DFT results

bixbyite diindium trioxide (Ia$\bar{3}$, no. 206), Mg–Sn defect pair (MgIn–SnIn), charge +1, spin 1/2, on the In site with 6 O at a mean 2.18 Å and the In site with 6 O at a mean 2.19 Å, about C1 symmetry, nucleus: In with 5 O at 2.09 to 2.19 Å, 2.6 Å from the atom with the most spin; PBEsol on HSE06 geometries (remark: the isotropic part lacks core polarization); isotropic part of the ¹¹⁵In hyperfine interaction: -113 MHz; anisotropic ¹¹⁵In hyperfine interaction constant b (A∥ = a + 2b): 1.31 MHz